Crystal & Symmetry & Case & Method & Remark & ΔE vs. P4/nmm order [meV per atom] \\
\hline
AuGaTe$_2$ & P4/mmm & P4/mmm-type order, 50% pairs of dissimilar atoms & DFT (PBEsol) & doubtful: it includes the strain energy of another functional's geometry & -3.362 \\